Calculated properties

schuetteite (Hg3SO6) (No. 152), +2.4% biaxial strain in the (0001) plane by r2SCAN+D3(BJ) => strain perpendicular to the (0001) plane -2.946 %
NaLiS2 (P3m1), +1.5% biaxial strain in the (0001) plane by DFT-PBEsol => strain perpendicular to the (0001) plane -0.505 %
trigonal ordered CdSe0.5Te0.5 (No. 156), +3% biaxial strain in the (0001) plane by DFT-PBEsol => strain perpendicular to the (0001) plane -2.502 %
rhombohedral ordered RuGe0.25Si0.75 (No. 146), +3% biaxial strain in the (0001) plane by DFT (r2SCAN) => strain perpendicular to the (0001) plane -1.630 %
CaMg2As2 (P-3m1), +1.6% biaxial strain in the (0001) plane by DFT-PBEsol => strain perpendicular to the (0001) plane -0.994 %
ScGe2SbTe5 (P3m1), -1.5% biaxial strain in the (0001) plane by rev-vdW-DF2 => strain perpendicular to the (0001) plane 1.209 %
rhombohedral VTaCSi (No. 160), +2.4% biaxial strain in the (0001) plane by DFT-PBE => strain perpendicular to the (0001) plane -2.687 %
trigonal InGaAlN3 (No. 156), -0.75% biaxial strain in the (0001) plane by DFT-PBEsol => strain perpendicular to the (0001) plane 0.418 %